Computed values

compound & symmetry & case & measured & method & remark & result \\
\hline
Cs$_{2}$AuAs & Cmcm, #63 & - & - & N12-SX & - & computed energy band gap 1.39 eV \\
CuAgCoBr$_{4}$ & I$\bar{4}$, #82 & +3% axial strain in the [110] direction & - & r²SCAN & - & mean atomic volume 27.9 Å³ per atom \\
BaSrMg$_{3}$O$_{5}$ & Imm2, #44 & - & - & GGA-PBEsol & - & formation energy -2.59 eV per atom \\
LiScAuGa & F$\bar{4}$3m, #216 & - & - & GGA-PBEsol & - & computed energy band gap 0.46 eV \\
zinc-blende MgSe & F-43m & -2.25% biaxial strain in the (110) plane, other dimensions held & unstrained MgSe (zinc blende, F-43m): band gap = 4.05 eV (300 K) & MS1 & - & computed lowest direct bandgap 3.649 eV \\
Ag$_{4}$Al$_{3}$ & Immm, #71 & biaxially strained by +1% in the (001) plane & - & r²SCAN & - & cell parameter a 3.005 angstrom; unit-cell parameter b 3.960 angstrom; c 19.47 angstrom; density ρ 7.347 g cm⁻³; ⟨d$_{NN}$⟩ 2.738 angstrom; min. Ag–1NN distance 2.704 angstrom \\
RbAgH$_{2}$I$_{4}$ & I222, #23 & - & - & r²SCAN & without LO-TO splitting & highest phonon wavenumber at q = 0 (without LO–TO splitting) 700 cm^-1 \\
PSeCl & R3m, #160 & - & - & PET-OMAD-S+D3(BJ) (machine-learned potential) & without LO-TO splitting & highest phonon wavenumber at q = 0 (without LO–TO splitting) 398 cm^-1 \\